r2SCAN+rVV10 run on amorphous Al2TiO5 (remark: a learned potential made the glass) finished: electronic dielectric constant = 3.70, static dielectric constant = 14.6
r2SCAN+rVV10 run on 50MgO-50ZrO₂ glass (mol%) (remark: a learned potential made the glass) finished: mean Born charge (Mg) = 2.10 e, mean Born charge (O) = -2.32 e, mean Born charge (Zr) = 4.85 e
r2SCAN+rVV10 run on 60Al₂O₃-40TiO₂ glass (mol%) (remark: a learned potential made the glass) finished: mean Born charge (Al) = 2.96 e, mean Born charge (O) = -2.03 e, mean Born charge (Ti) = 4.36 e
r2SCAN with HSE06's shift run on 70Al₂O₃-21Ta₂O₅-9La₂O₃ glass (mol%) (remark: a learned potential made the glass) finished: calculated Tauc gap = 5.048 eV, refractive index at 633 nm = 1.851